Computed values

With r2SCAN, we obtain for Nb₂O₆Sr (space group Pmma, orthorhombic) a conduction-band effective mass of 1.10 m₀. With PBEsol, we obtain for ZnIn4P4Se (space group R3m) (on the lattice of ZnIn4P4S) a conduction-band effective mass of 0.06 m₀. With MGGAC, we obtain for Cu2Al2Se2TeS (space group P1) a conduction-band effective mass of 0.30 m₀. With r2SCAN, we obtain for ordered Al₂Sn₀.₅Ge₀.₅Te (space group I4̄, tetragonal) (+2.4% strain applied along the [110] axis) a conduction-band effective mass of 0.23 m₀. With vdW-DF-C09, we obtain for K4CuCl5 (space group R3m) a conduction-band effective mass of 0.66 m₀. Calculations on Bi₂InLaO₆ (space group R3, rhombohedral) with vdW-DF3-opt2 yield a conduction-band effective mass of 1.15 m₀. With PBEsol, we obtain for ordered CuIn₀.₅Al₀.₅O₂ (space group P2/m, monoclinic) ((100)-plane biaxial strain: +1%, cell clamped out of plane) a conduction-band effective mass of 0.54 m₀. With r2SCAN+D3(BJ), we obtain for Ga₂SeSi (space group I4̄2d, tetragonal) a conduction-band effective mass of 0.19 m₀. With r2SCAN, we obtain for CaSe₄V₂ (space group C2/m, monoclinic) (remark: doubtful) a conduction-band effective mass of 1.39 m₀. With GFN1-xTB (tight binding), we obtain for S₃Zr (space group P2₁/m, monoclinic) (-1.5% strain applied along the [001] axis) (remark: doubtful: it relaxed to a cell whose proportions differ from the given one's by over 8%) a conduction-band effective mass of 0.95 m₀. Calculations on LiIn3As2S2 (space group P-4m2) with PBEsol yield a conduction-band effective mass of 0.05 m₀. With r2SCAN, we obtain for ordered Ba₀.₅Sr₀.₅ZrO₃ (space group P4/mmm, tetragonal) a conduction-band effective mass of 0.51 m₀. With r2SCAN+D3(BJ), we obtain for C₄H₂₀Cl₆Ir₂O₆ (space group P1̄, triclinic) (+1.5% strain applied along the [100] axis) (remark: doubtful) a conduction-band effective mass of 4.02 m₀. Experimentally, TeZn (F-43m) has an electron mass of 0.124 m_e. Calculations on cubic TeZn with MS-B86bl yield a conduction-band effective mass of 0.09 m₀. With r2SCAN+D3(BJ), we obtain for CO₂-I a conduction-band effective mass of 0.71 m₀. Calculations on Al₄BInN₁₂Sc₆ (space group Cm, monoclinic) with PBEsol (remark: doubtful) yield a conduction-band effective mass of 0.38 m₀.